DFT results

r2SCAN on HSE06 geometries run on diamond cubic Si (space group Fd-3m), Ge on Si's site next to interstitial Cr, charge +1, spin 5/2, about C2v symmetry, nucleus: Si with 3 Si at 2.33 to 2.41 Å, 1 Ge at 2.46 Å and 1 Cr at 2.49 Å, 2.49 Å from the atom with the most spin, mean of 2 alike (remark: the isotropic part lacks core polarization) finished: ²⁹Si Fermi contact term = 6.54 MHz, axial spin-dipolar term b of the ²⁹Si A-tensor (A∥ = a_iso + 2b) = 0.90 MHz